[r2SCAN+rVV10] orthorhombic PbTm₂Se₄ (space group #62) (remark: 4f moments left out): net magnetic moment = 0.00 μB per atom
[DFT-r2SCAN] rhombohedral Mg₂RuZn₃ (space group #166), (011̄2) face: surface energy = 1.46 J/m²
[DFT-r2SCAN] tetragonal Sr₂ZnN₂ (space group #139), (110) face: ionization potential = 3.24 eV
[DFT-HSE06] rhombohedral Pb₂SbCl (space group #166): formation energy = -0.46 eV per atom
[DFT-r2SCAN] monoclinic Mg₁₅RuSi₁₆O₄₈ (space group #8), (111) face: surface energy = 0.99 J/m²
[DFT-HSE06] monoclinic KLa₂NbO₆ (space group #12): calculated least direct gap = 5.27 eV
[HSE06+D3] orthorhombic calcium titanate: formation energy = -3.38 eV per atom [lab value: formation enthalpy = -1660.6 kJ/mol, or -3.4422 eV/atom (298 K)]
[DFT-r2SCAN] tetragonal Sc₃InS₆ (space group #141): net magnetic moment = 0.00 μB per atom
[DFT-PBEsol] TaNiAs (space group Pnma): shear modulus = 77 GPa, Young's modulus = 207 GPa
[r2SCAN+rVV10] tetragonal Ag₈Au (space group #139): volume = 16.9 Å³ per atom
[the study of doping limits (r2SCAN+rVV10, against HSE06's band edges)] orthorhombic RbSn₃As₃ (space group #62): n-type doping limit below the conduction-band bottom = -0.16 eV, p-type doping limit above the valence-band top = -0.47 eV
[DFT-r2SCAN] Ir4Al13 (space group C2/m), (11-1) surface: surface energy = 1.27 J/m²
[DFT-r2SCAN] monoclinic SrAg₃As₂ (space group #12): formation energy = -0.45 eV per atom
[the study of adsorption in HSE06 (starting from r2SCAN+rVV10's structures)] CdZnTe2 (space group I-42d), (102) surface: adsorption energy of O by HSE06 = 2.11 eV, adsorption energy of S by HSE06 = 0.80 eV, adsorption energy of O less that of S by HSE06 = 1.30 eV
[DFT-r2SCAN] trigonal NiCu₂ (space group #164), (011̄2) face: surface energy = 1.98 J/m²
[r2SCAN+U+rVV10] trigonal Mg₄NiO₄(OH)₂ (space group #147): bulk modulus = 93 GPa